Calculations on β-Ga2O3 (C2/m) with Bi on 4.17% of the Ga sites (1.6×10²¹ cm⁻³) (periodic array of neutral dopants, site beside 6 O, at the undoped r2SCAN lattice, site symmetry m, no spin-orbit coupling) with LAK on r2SCAN geometries (remark: not checked against measurements) yield a theoretical mean energy of the impurity band in the gap (above the valence band edge) of 1.38 eV, a theoretical bottom of the impurity band in the gap (above the valence band edge) of 1.15 eV, a theoretical top of the impurity band in the gap (above the valence band edge) of 1.44 eV, a filling of the impurity band in the gap of 100 %, a share on Bi of the impurity band in the gap of 28 % and a share on Bi's neighbors of the impurity band in the gap of 59 %.
Calculations on Si-doped Zn2SnO4 (P4122), 12.5% Si_Zn, 3.1×10²¹ cm⁻³ (periodic array of neutral dopants, site beside 4 O, at the undoped r2SCAN lattice, site symmetry 1, no spin-orbit coupling) with LAK on r2SCAN geometries (remark: not checked against measurements; the host is distorted throughout the cell; the valence band edge is ill-defined) yield a theoretical mean energy of the impurity band in the gap (above the valence band edge) of 2.28 eV, a theoretical bottom of the impurity band in the gap (above the valence band edge) of 1.32 eV, a theoretical top of the impurity band in the gap (above the valence band edge) of 2.62 eV, a filling of the impurity band in the gap of 100 %, a share on Si of the impurity band in the gap of 2 % and a share on Si's neighbors of the impurity band in the gap of 17 %.
Calculations on Si-doped AlAs (F-43m, 3.4×10²⁰ cm⁻³, 1.56% of As sites substituted) (periodic array of neutral dopants, at the undoped r2SCAN lattice, no spin-orbit coupling) with TASK on r2SCAN geometries (remark: not checked against measurements; its carriers are neither clearly free nor bound; the valence band edge is ill-defined) yield a theoretical mean energy of the impurity band in the gap (above the valence band edge) of 0.07 eV, a theoretical bottom of the impurity band in the gap (above the valence band edge) of 0.03 eV, a theoretical top of the impurity band in the gap (above the valence band edge) of 0.14 eV, a filling of the impurity band in the gap of 66 %, a share on Si of the impurity band in the gap of 13 % and a share on Si's neighbors of the impurity band in the gap of 9 %.
Calculations on rhombohedral InGaZnO4 (R3m) with Pb substituting for 11.1% of the Zn (1.4×10²¹ dopants per cm³) (crystal with Ga and Zn in separate layers, periodic array of neutral dopants, at the undoped r2SCAN lattice, no spin-orbit coupling) with HSE06 on r2SCAN geometries (remark: not checked against measurements) yield a theoretical mean energy of the impurity band in the gap (above the valence band edge) of 1.77 eV, a theoretical bottom of the impurity band in the gap (above the valence band edge) of 1.48 eV, a theoretical top of the impurity band in the gap (above the valence band edge) of 1.83 eV, a filling of the impurity band in the gap of 100 %, a share on Pb of the impurity band in the gap of 32 % and a share on Pb's neighbors of the impurity band in the gap of 51 %.
Calculations on 2H-MoTe2 (P63/mmc) with Sb on 6.25% of the Te sites (1.6×10²¹ cm⁻³) (bulk layered crystal, periodic array of neutral dopants, at the undoped r2SCAN+rVV10 lattice, no spin-orbit coupling) with r2SCAN on r2SCAN+rVV10 geometries (remark: not checked against measurements; its carriers are neither clearly free nor bound; the valence band edge is ill-defined) yield a theoretical mean energy of the impurity band in the gap (above the valence band edge) of 0.05 eV, a theoretical bottom of the impurity band in the gap (above the valence band edge) of -0.18 eV, a theoretical top of the impurity band in the gap (above the valence band edge) of 0.30 eV, a filling of the impurity band in the gap of 51 %, a share on Sb of the impurity band in the gap of 13 % and a share on Sb's neighbors of the impurity band in the gap of 38 %.